Computed values

crystal; symmetry; theory; remark; hole conductivity effective mass (directional harmonic mean) [m0]
anatase-type ZrO2; I41/amd; LDA; doubtful; 1.186